HSE06+D3 run on C4H12Br6O4Ta2 (space group P-1), -1.5% biaxial strain in the (001) plane finished: calculated minimum direct band gap = 3.641 eV, energy relative to the unstrained structure = 0.725 meV per atom, mean in-plane normal stress in the tension-positive convention = -0.382 GPa